compound  symmetry  system  theory  remark  result
Hf2Ti3CN4  I4mm  -  OFR2  -  density of states within about 0.4 eV of the Fermi level 0.373 states/eV per atom
Au2InGa2  P63/mmc  neutral gold vacancy defect, 30-atom cell  PBEsol+D3(BJ)  -  density of states within about 0.4 eV of the Fermi level 0.371 states/eV per atom
LaYNi4Ga2  P-6m2  zinc incorporated on the nickel sublattice (next to 3 Ga, 1 La, 3 Ni and 3 Y), 1 in 16  LDA  -  density of states within about 0.4 eV of the Fermi level 0.663 states/eV per atom
YCu2Ga2  I4/mmm  scandium incorporated on the yttrium sublattice, 1 in 5  r2SCAN+SOC  -  density of states within about 0.4 eV of the Fermi level 0.455 states/eV per atom
PtGaSi  F-43m  neutral silicon vacancy defect, 48-atom cell  r²SCAN  doubtful  density of states within about 0.4 eV of the Fermi level 0.372 states/eV per atom
Ta3Bi2S6  P63/mcm  neutral helium interstitial, 44-atom cell  HSE06  -  density of states within about 0.4 eV of the Fermi level 0.302 states/eV per atom
Zr3Ti2Pt3  P63/mcm  -  r2SCAN+SOC  -  density of states within about 0.4 eV of the Fermi level 0.861 states/eV per atom
HfTi4Mo3Si8  Pmm2  arsenic incorporated on the silicon sublattice (site 2 of 4), 1 in 16  HSE06  -  density of states within about 0.4 eV of the Fermi level 0.381 states/eV per atom
La2PdZn  P21/m  gallium incorporated on the zinc sublattice, 1 in 8  r2SCAN+SOC  -  density of states within about 0.4 eV of the Fermi level 0.908 states/eV per atom
Ba3LaS4  P2/c  -  vdW-DF2  -  density of states within about 0.4 eV of the Fermi level 0.350 states/eV per atom
1T-niobium diselenide  P-3m1  rhenium incorporated on the niobium sublattice, 1 in 9  optB86b-vdW  -  density of states within about 0.4 eV of the Fermi level 0.404 states/eV per atom
FeCoNiAl  F-43m  neutral aluminum antisite on the iron site, 32-atom cell  PBEsol  -  density of states within about 0.4 eV of the Fermi level 0.905 states/eV per atom; spin polarisation near the Fermi level -53.00 %; net spin moment of the cell 30.75 μB; largest spin moment on one atom 2.739 μB